DFT results

RPBE ΔSCF on r2SCAN+rVV10 geometries run on adsorbate-free Rh (111) facet, surface Rh atom (bonded to 9 Rh, and to Cl and Al of the adsorbate; 0.1 Å above the adsorbate-free surface's top heavy atom; one of 2 alike) beside reacted AlCl3 (split into AlCl2 (on Rh) and Cl (on Rh)), at a coverage of 1.01/nm² (remark: its lab check passed, but had no case like this; other products may be lower) finished: Rh 3d5/2 XPS peak position on a Fermi-referenced binding-energy scale calibrated with one measured line = 306.88 eV, Rh 3d5/2 BE shift from the substrate signal = -0.34 eV